DFT results

Q: What does r²SCAN+rVV10 give for ScHfP₂ (No. 129)?
A: The calculated density is 6.55 g/cm^3, the E_hull (compound itself excluded from the hull) is 24 meV atom⁻¹, the E_coh is 6.08 eV/atom and the Fermi-level density of states is 0.26 per eV per atom.

Task: estimate the r²SCAN+rVV10 result for sodium nitrate (NaNO₃) (No. 62).
Answer: calculated density 2.45 g/cm^3, E_hull (compound itself excluded from the hull) 23 meV atom⁻¹ and E_coh 3.92 eV/atom
In experiments on NaNO3 (R-3c), the density is 2.257 g/cm³ (given as specific gravity) and the cohesive energy is 1795.4 kJ/mol, or 3.7216 eV per atom (298 K).

Task: estimate the r²SCAN+rVV10 result for NaBiSe₂ (No. 15).
Answer: calculated density 6.13 g/cm^3 and E_coh 3.10 eV/atom
In the lab, NaBiSe2 (NaCl type, disordered cations, Fm-3m) shows a density of 6.4 g/cm³ (powder, pycnometer).

Q: What does r²SCAN+rVV10 give for PdMo₁₃S₂₆ (No. 146)?
A: The calculated density is 4.90 g/cm^3, the E_hull (compound itself excluded from the hull) is 27 meV atom⁻¹ and the E_coh is 5.00 eV/atom.

Q: What does DFT (r2SCAN) give for Ba₃TiIr₂O₉ (No. 194)?
A: The calculated density is 8.16 g/cm^3, the E_hull (compound itself excluded from the hull) is -5 meV atom⁻¹, the E_coh is 5.75 eV/atom and the Fermi-level density of states is 0.26 per eV per atom.

Task: estimate the DFT (PBEsol) result for Zr₂Ni₃Ga (No. 194).
Answer: calculated density 8.38 g/cm^3, E_hull (compound itself excluded from the hull) 42 meV atom⁻¹ and Fermi-level density of states 0.80 per eV per atom

Q: What does DFT (r2SCAN) give for yttrium sesquitelluride (Y₂Te₃) (No. 70)?
A: The calculated density is 5.26 g/cm^3, the E_hull (compound itself excluded from the hull) is -97 meV atom⁻¹ and the E_coh is 4.71 eV/atom.

Task: estimate the DFT (r2SCAN) result for FeCoNiGa (No. 216).
Answer: calculated density 8.60 g/cm^3, E_hull (compound itself excluded from the hull) 54 meV atom⁻¹, E_coh 4.48 eV/atom and Fermi-level density of states 0.45 per eV per atom

Q: What does DFT (r2SCAN) give for Li16La7Co8InH64 (P-3m1)?
A: The calculated density is 3.52 g/cm^3, the E_hull (compound itself excluded from the hull) is 30 meV atom⁻¹ and the E_coh is 2.95 eV/atom.

Task: estimate the DFT (r2SCAN) result for WSi₂N₄ (No. 194).
Answer: calculated density 6.71 g/cm^3, E_hull (compound itself excluded from the hull) -74 meV atom⁻¹ and E_coh 6.31 eV/atom

Q: What does DFT (r2SCAN) give for MgPdS (No. 216)?
A: The calculated density is 5.04 g/cm^3, the E_hull (compound itself excluded from the hull) is 642 meV atom⁻¹, the E_coh is 3.40 eV/atom and the Fermi-level density of states is 0.25 per eV per atom.

Q: What does DFT (r2SCAN) give for Fe₂₄PoS₄₇ (No. 6)?
A: The calculated density is 5.14 g/cm^3, the E_hull (compound itself excluded from the hull) is 37 meV atom⁻¹ and the E_coh is 3.97 eV/atom.

Q: What does r²SCAN+rVV10 give for MoTeSe (No. 58)?
A: The calculated density is 7.21 g/cm^3, the E_hull (compound itself excluded from the hull) is 10 meV atom⁻¹ and the E_coh is 4.26 eV/atom.

Task: estimate the r²SCAN+U result for La3Bi5O12 (P21).
Answer: calculated density 7.46 g/cm^3

Q: What does r²SCAN+rVV10 give for 3R-copper indium oxide?
A: The calculated density is 6.45 g/cm^3, the E_hull (compound itself excluded from the hull) is 35 meV atom⁻¹ and the E_coh is 4.48 eV/atom.

Task: estimate the DFT (r2SCAN) result for Ba₅HgTa₂₄O₆₆ (No. 150).
Answer: calculated density 8.13 g/cm^3, E_hull (compound itself excluded from the hull) 10 meV atom⁻¹ and E_coh 7.17 eV/atom

Task: estimate the DFT (r2SCAN) result for CsBa2Nb3O10 (P4/mmm).
Answer: calculated density 5.63 g/cm^3, E_hull (compound itself excluded from the hull) -9 meV atom⁻¹ and E_coh 6.33 eV/atom

Task: estimate the DFT (r2SCAN) result for Li6ZnO4 (Cmcm).
Answer: calculated density 2.86 g/cm^3, E_hull (compound itself excluded from the hull) 53 meV atom⁻¹ and E_coh 3.91 eV/atom

Task: estimate the DFT (r2SCAN) result for Mg14Pt16Tl3 (P4/mmm).
Answer: calculated density 12.17 g/cm^3, E_hull (compound itself excluded from the hull) 31 meV atom⁻¹, E_coh 4.43 eV/atom and Fermi-level density of states 0.24 per eV per atom

Task: estimate the DFT (r2SCAN) result for Ti2AlN (P63/mmc).
Answer: calculated density 4.35 g/cm^3, E_hull (compound itself excluded from the hull) -41 meV atom⁻¹, E_coh 5.73 eV/atom and Fermi-level density of states 0.46 per eV per atom
When Ti2AlN (P63/mmc) is measured, the density is 4.3 g/cm³.

Q: What does DFT (LDA) give for Zr₂ZnN (No. 12)?
A: The calculated density is 7.07 g/cm^3, the E_hull (compound itself excluded from the hull) is 139 meV atom⁻¹ and the Fermi-level density of states is 0.58 per eV per atom.

Q: What does DFT (LDA) give for Ti₂W₅N₈ (No. 65)?
A: The calculated density is 11.03 g/cm^3, the E_hull (compound itself excluded from the hull) is 380 meV atom⁻¹ and the Fermi-level density of states is 0.40 per eV per atom.

Q: What does r²SCAN+rVV10 give for LiCa₂IBr₂ClF (No. 11)?
A: The calculated density is 3.53 g/cm^3, the E_hull (compound itself excluded from the hull) is 98 meV atom⁻¹ and the E_coh is 4.04 eV/atom.

Q: What does DFT (r2SCAN) give for LiNi₈Si₈Te₈ (No. 166)?
A: The calculated density is 6.17 g/cm^3, the E_hull (compound itself excluded from the hull) is 99 meV atom⁻¹, the E_coh is 4.05 eV/atom and the Fermi-level density of states is 0.54 per eV per atom.

Q: What does r²SCAN+rVV10 give for rubidium sesquioxide (Rb₄(O₂)₃) (No. 1)?
A: The calculated density is 3.84 g/cm^3, the E_hull (compound itself excluded from the hull) is -9 meV atom⁻¹, the E_coh is 3.12 eV/atom and the Fermi-level density of states is 0.57 per eV per atom.
Experimentally, Rb4(O2)3 (I-43d) has a density of 3.53 g/cm³ (273 K).

Task: estimate the r²SCAN+rVV10 result for wurtzite boron phosphide (No. 186).
Answer: calculated density 2.98 g/cm^3 and E_coh 5.41 eV/atom
Measurements on BP (F-43m) find a cohesive energy of 5.04 eV per atom (heats of formation). Measurements on BP (sphalerite, F-43m) find a density of 2.97 g/cm³ (theoretical (X-ray) density).

Q: What does r²SCAN+rVV10 give for Y₃CTe (No. 221)?
A: The calculated density is 5.87 g/cm^3, the E_hull (compound itself excluded from the hull) is 252 meV atom⁻¹, the E_coh is 5.33 eV/atom and the Fermi-level density of states is 0.63 per eV per atom.

Task: estimate the DFT (r2SCAN) result for eta-carbide-type Ti₃Cr₃O.
Answer: calculated density 6.03 g/cm^3, E_hull (compound itself excluded from the hull) 98 meV atom⁻¹, E_coh 4.68 eV/atom and Fermi-level density of states 0.61 per eV per atom

Q: What does DFT (r2SCAN) give for AgZn₆AlTe₂S₆ (No. 31)?
A: The calculated density is 4.57 g/cm^3 and the E_hull (compound itself excluded from the hull) is 42 meV atom⁻¹.

Q: What does DFT (r2SCAN) give for Ba6Ti4Nb4O19 (Fmm2)?
A: The calculated density is 6.19 g/cm^3, the E_hull (compound itself excluded from the hull) is 32 meV atom⁻¹, the E_coh is 6.48 eV/atom and the Fermi-level density of states is 0.07 per eV per atom.

Task: estimate the r²SCAN+rVV10 result for Ge₃I₄Br₂ (No. 164).
Answer: calculated density 4.87 g/cm^3, E_hull (compound itself excluded from the hull) 12 meV atom⁻¹ and E_coh 2.71 eV/atom

Task: estimate the DFT (r2SCAN) result for BaMg30B42 (P3).
Answer: calculated density 2.54 g/cm^3, E_hull (compound itself excluded from the hull) 43 meV atom⁻¹, E_coh 4.43 eV/atom and Fermi-level density of states 0.24 per eV per atom